Calculated properties

Formula; Symmetry; Case; Theory; Remark; Result
triclinic Pd₁₃Sn₂; #2; -; r2SCAN meta-GGA; -; density of states within about 0.4 eV of the Fermi energy 0.939 states/eV per atom
Ni2SnSb; Pmmn; -; r2SCAN meta-GGA; -; formation enthalpy -0.25 eV atom⁻¹
rhombohedral KErTe₂; #166; -; LDA+U+SOC; doubtful: the run may have ended in a false, metastable or unconverged electronic or spin state; magnetization M 0.71 μ_B/atom
cubic Nb₆WRh; #200; neutral missing W atom, supercell size: 32 atoms, reference: pure elements; r2SCAN meta-GGA; -; ΔE_f 2.83 eV
monoclinic V₄Rh(010) slab; #12; thickness t = 8.3 Å; HSE06 hybrid DFT; -; vacuum work function 4.47 eV
ZnSiO3; Pnc2; (010) surface, 14.4 Å film; HISS; -; computed E_g (direct) 5.795 eV
orthorhombic Sr₅Ga₂Sn; #69; -; HSE06 hybrid DFT; -; density of states within about 0.4 eV of the Fermi energy 0.661 states/eV per atom
BaGe7As6P6; P-1; -; DFT (PBEsol); -; atomic volume 22.4 Å³/atom